Calculated properties

Crystal & Symmetry & Case & Functional & Remark & Result \\
\hline
Zn6Zr4NbTi & I4/mmm & - & LDA & doubtful: it includes the strain energy of another functional's geometry & ΔE_mix vs. P4/mmm TiZr2Zn3 and P4/mmm NbZr2Zn3 11.61 meV atom⁻¹ \\
AgMgAsO4 & Cmcm & - & MN12-SX & - & calculated band gap 2.87 eV \\
RbO & Immm & at the lattice parameters of CsO & BLYP & doubtful & m_h* (harmonic average over directions) 5.896 m_0 \\
Cu2B2STe3 & C2 & - & r²SCAN & - & V/N 19.5 Å3/atom \\